Computed values

[phonons alone in r2SCAN, at 300 K] Ti3GeC2 [P63/mmc]: electron mean free path λ at 300 K (r2SCAN) = 9.9 nm
[phonons alone in r2SCAN, at 300 K] RuZn5 [P-62m, #189]: electron mean free path λ at 300 K (r2SCAN) = 6.8 nm
[phonons alone in r2SCAN, at 300 K] Ni3PtAl4 [P4/mmm, #123]: electron mean free path λ at 300 K (r2SCAN) = 12.0 nm
[phonons alone in r2SCAN, at 300 K] scandium monotelluride (ScTe) [P6_3/mmc, #194]: electron mean free path λ at 300 K (r2SCAN) = 4.2 nm
[phonons alone in r2SCAN, at 300 K] Zr2AgCd [P4mm, #99]: electron mean free path λ at 300 K (r2SCAN) = 8.7 nm
[phonons alone in r2SCAN, at 300 K] MgHf4N5 [I4/m, #87]: electron mean free path λ at 300 K (r2SCAN) = 7.4 nm
[phonons alone in r2SCAN, at 300 K] LaZn2 [Imma]: electron mean free path λ at 300 K (r2SCAN) = 1.9 nm
[phonons alone in r2SCAN, at 300 K] LiCaNi2Ge2 [P-3m1, #164]: electron mean free path λ at 300 K (r2SCAN) = 9.8 nm
[phonons alone in r2SCAN, at 300 K] Nb3Ir [Pm-3n, #223]: electron mean free path λ at 300 K (r2SCAN) = 5.4 nm
[phonons alone in r2SCAN, at 300 K] Ta2V2C3 [C2/m, #12]: electron mean free path λ at 300 K (r2SCAN) = 5.1 nm
[phonons alone in r2SCAN, at 300 K] LuCuAs2 [P4/nmm, #129]: electron mean free path λ at 300 K (r2SCAN) = 10.5 nm
[phonons alone in r2SCAN, at 300 K] YZr3N4 [Pm-3m]: electron mean free path λ at 300 K (r2SCAN) = 5.4 nm
[phonons alone in r2SCAN, at 300 K] Tm3Os [Pnma, #62]: electron mean free path λ at 300 K (r2SCAN) = 3.5 nm
[phonons alone in r2SCAN, at 300 K] HfZr5N4 [C2/m, #12]: electron mean free path λ at 300 K (r2SCAN) = 3.4 nm
[phonons alone in r2SCAN, at 300 K] TmPdZn [P-62m, #189]: electron mean free path λ at 300 K (r2SCAN) = 3.4 nm
[phonons alone in r2SCAN, at 300 K] Pr2Pd3Ge5 [Ibam]: electron mean free path λ at 300 K (r2SCAN) = 6.2 nm